a learned potential, on slabs that it relaxed and DFT didn't run on Ta4Hf4GeSi8As3SeS3 (No. 99) finished: mean surface energy of the equilibrium shape, from slabs that a learned potential relaxed and DFT didn't = 1.03 J/m², share of the equilibrium shape on its main form of face, from slabs that a learned potential relaxed and DFT didn't = 62 %, flatness of the equilibrium shape, from slabs that a learned potential relaxed and DFT didn't = 3.46, elongation of the equilibrium shape, from slabs that a learned potential relaxed and DFT didn't = 1, sphericity of the equilibrium shape, from slabs that a learned potential relaxed and DFT didn't = 0.72